rVV10 run on C₆I₂N₄S₂ in P2₁/c, under an applied pressure of 6 GPa (remark: doubtful: the gap is so narrow that the bands may be crossed or inverted) finished: calculated band gap = 0.11 eV
MACE-MPA-0 (machine-learned potential) run on L21 AlCo₂Ta, (110) plane strained biaxially by -1% finished: volume = 12.8 Å³ per atom
PET-MAD-S 1.6 (machine-learned potential) run on Fr2PdF5 in P4/mmm, -0.5% biaxial strain in the (001) plane finished: energy relative to the unstrained cell = 0.143 meV/atom, mean in-plane stress, positive in tension = -0.209 GPa
PET-OMat-S (machine-learned potential) run on Cu₄V₃Ta in Pmm2 finished: shear modulus (Hill average) = 59.66 GPa, Young's modulus (Hill average) = 159.5 GPa, Poisson's ratio (Hill average) = 0.337, longitudinal speed of sound in a polycrystal = 5.163 km/s, transverse speed of sound in a polycrystal = 2.560 km/s, elastic Debye temperature = 360.1 K